Simulation summary

- overall reaction IrF6(g) + 3 HCHO(g) → Ir(s) + 3 CO(g) + 6 HF(g): RPBE//rev-vdW-DF2 (remark: this method missed its lab check, putting depositions too far uphill) electronic contribution to the reaction energy -4.92 eV, ΔG at 200 °C with each gas at 1 bar -8.42 eV, ΔG at 300 °C with each gas at 1 bar -9.12 eV, ΔG at 400 °C with each gas at 1 bar -9.82 eV
- the reaction Al(CH3CH(CH2)CH3)3(g) + Co(EtCp)2(g) → CoAl(s) + 2 cyclo[C(CHCH3)CHCHCHCH](g) + CH3CH(CH3)CH3(g) + 2 CH3C(CH2)CH3(g) + 3/2 H2(g): RPBE//rev-vdW-DF2 (remark: this method missed its lab check, putting depositions too far uphill) electronic contribution to the reaction energy 0.46 eV, ΔG at 200 °C with each gas at 1 bar -3.22 eV, ΔG at 300 °C with each gas at 1 bar -3.89 eV, ΔG at 400 °C with each gas at 1 bar -4.55 eV
- the reaction TiCl4(g) + 4 SiH2I2(g) → TiSi2(s) + 2 SiI2(g) + 4 HCl(g) + 4 HI(g): RPBE//rev-vdW-DF2 (remark: this method missed its lab check, putting depositions too far uphill) electronic contribution to the reaction energy 7.95 eV, ΔG at 200 °C with each gas at 1 bar 4.60 eV, ΔG at 300 °C with each gas at 1 bar 3.96 eV, ΔG at 400 °C with each gas at 1 bar 3.32 eV
- reaction Ru(C2H5)Cp(CO)2(g) + 7/2 N2H4(g) → Ru(s) + 7 HCN(g) + 2 CO(g) + 17/2 H2(g): optB88-vdW//rev-vdW-DF2 (remark: this method missed its lab check, putting depositions too far uphill) electronic contribution to the reaction energy 9.40 eV, ΔG at 200 °C with each gas at 1 bar -1.67 eV, ΔG at 300 °C with each gas at 1 bar -3.47 eV, ΔG at 400 °C with each gas at 1 bar -5.30 eV
- reaction MoCl4(g) + CH3OH(g) → Mo(s) + CO(g) + 4 HCl(g): optB88-vdW//rev-vdW-DF2 (remark: this method missed its lab check, putting depositions too far uphill) electronic contribution to the reaction energy 2.28 eV, ΔG at 200 °C with each gas at 1 bar 0.09 eV, ΔG at 300 °C with each gas at 1 bar -0.28 eV, ΔG at 400 °C with each gas at 1 bar -0.66 eV
- the reaction Pt(CH3)2(cod)(g) + SiH3N(CH3)2(g) → PtSi(s) + CH3NCH2(g) + 5 C2H2(g) + 6 H2(g), cod: 1,5-cyclooctadiene: RPBE//rev-vdW-DF2 (remark: this method missed its lab check, putting depositions too far uphill) electronic contribution to the reaction energy 11.33 eV, ΔG at 200 °C with each gas at 1 bar 2.93 eV, ΔG at 300 °C with each gas at 1 bar 1.49 eV, ΔG at 400 °C with each gas at 1 bar 0.03 eV
- reaction Ni(tmeda)Cl2(g) + 5/2 AlH(CH3)2(g) → NiAl(s) + 5/6 Al(CH3)3(g) + 2/3 AlCl3(g) + tmeda(g) + 5/2 CH4(g), tmeda: tetramethylethylenediamine: r2SCAN+rVV10//rev-vdW-DF2 (remark: this method missed its lab check, putting depositions too far uphill) electronic contribution to the reaction energy -5.08 eV, ΔG at 200 °C with each gas at 1 bar -5.58 eV, ΔG at 300 °C with each gas at 1 bar -5.72 eV, ΔG at 400 °C with each gas at 1 bar -5.84 eV
- reaction Ti(CH3CH(CH3)O)4(g) + 2 Al(N(CH3)2)3(g) → TiAl2(s) + 4 CH3CHCH2(g) + 2 CH3NCH2(g) + 4 HCN(g) + 4 CO(g) + 13 H2(g): RPBE//rev-vdW-DF2 (remark: this method missed its lab check, putting depositions too far uphill) electronic contribution to the reaction energy 21.52 eV, ΔG at 200 °C with each gas at 1 bar 1.42 eV, ΔG at 300 °C with each gas at 1 bar -2.00 eV, ΔG at 400 °C with each gas at 1 bar -5.44 eV
- reaction Ni(Me-amd)2(g) + 3 SiH2I2(g) → NiSi(s) + 2 CH3NC(CH3)NCH2(g) + 2 SiHI3(g) + 3 H2(g), Me-amd: N,N'-dimethylacetamidinate: optB88-vdW//rev-vdW-DF2 (remark: this method missed its lab check, putting depositions too far uphill) electronic contribution to the reaction energy 0.78 eV, ΔG at 200 °C with each gas at 1 bar -1.34 eV, ΔG at 300 °C with each gas at 1 bar -1.70 eV, ΔG at 400 °C with each gas at 1 bar -2.07 eV
- reaction RhH(PF3)4(g) + 9/4 O2(g) → Rh(s) + 4 POF3(g) + 1/2 H2O(g): RPBE//rev-vdW-DF2 (remark: this method missed its lab check, putting depositions too far uphill) electronic contribution to the reaction energy -9.92 eV, ΔG at 200 °C with each gas at 1 bar -10.46 eV, ΔG at 300 °C with each gas at 1 bar -10.59 eV, ΔG at 400 °C with each gas at 1 bar -10.70 eV
- reaction 2 TaI5(g) + 11 Al(CH3)3(g) → Ta2Al(s) + 10 Al(CH3)2I(g) + 13 CH3(g): RPBE//rev-vdW-DF2 (remark: this method missed its lab check, putting depositions too far uphill) electronic contribution to the reaction energy 16.71 eV, ΔG at 200 °C with each gas at 1 bar 8.72 eV, ΔG at 300 °C with each gas at 1 bar 7.27 eV, ΔG at 400 °C with each gas at 1 bar 5.85 eV
- reaction 2 Co(EtCp)2(g) + 9 Al(CH3)3(g) + 47/2 H2(g) → Co2Al9(s) + 14 C2H4(g) + 27 CH4(g): optB88-vdW//rev-vdW-DF2 (remark: this method missed its lab check, putting depositions too far uphill) electronic contribution to the reaction energy -16.82 eV, ΔG at 200 °C with each gas at 1 bar -16.75 eV, ΔG at 300 °C with each gas at 1 bar -17.41 eV, ΔG at 400 °C with each gas at 1 bar -17.94 eV
- the reaction 3 Rh(acac)3(g) + 8 SiH3Cl(g) → Rh3Si4(s) + 9 CH3CCH(g) + 4 SiCl2(g) + 63/8 CH2CO(g) + 9/4 CO2(g) + 12 H2(g) + 45/8 H2O(g), acac: acetylacetonate: RPBE//rev-vdW-DF2 (remark: this method missed its lab check, putting depositions too far uphill) electronic contribution to the reaction energy 21.71 eV, ΔG at 200 °C with each gas at 1 bar -3.02 eV, ΔG at 300 °C with each gas at 1 bar -7.61 eV, ΔG at 400 °C with each gas at 1 bar -12.18 eV
- the reaction 13 NiSi(s) + Ni(CH2CHCH2)2(g) → 7 Ni2Si(s) + 6 SiC(s) + 5 H2(g): RPBE//rev-vdW-DF2 (remark: this method missed its lab check, putting depositions too far uphill) electronic contribution to the reaction energy -0.91 eV, ΔG at 200 °C with each gas at 1 bar -3.69 eV, ΔG at 300 °C with each gas at 1 bar -4.08 eV, ΔG at 400 °C with each gas at 1 bar -4.46 eV
- reaction Co(acac)3(g) + 1/2 Si2H6(g) → CoSi(s) + 9/4 CH3CHCHC(CH3)O(g) + 15/4 CO(g) + 3 H2(g), acac: acetylacetonate: rev-vdW-DF2 (remark: this method missed its lab check, putting depositions too far uphill) electronic contribution to the reaction energy 5.05 eV, ΔG at 200 °C with each gas at 1 bar -1.24 eV, ΔG at 300 °C with each gas at 1 bar -2.38 eV, ΔG at 400 °C with each gas at 1 bar -3.53 eV
- reaction 2 Ni(acac)2(g) + SiHCl3(g) + 15 H2(g) → Ni2Si(s) + 10 C2H4(g) + 3 HCl(g) + 8 H2O(g), acac: acetylacetonate: rev-vdW-DF2 (remark: this method missed its lab check, putting depositions too far uphill) electronic contribution to the reaction energy 1.84 eV, ΔG at 200 °C with each gas at 1 bar -0.67 eV, ΔG at 300 °C with each gas at 1 bar -1.53 eV, ΔG at 400 °C with each gas at 1 bar -2.33 eV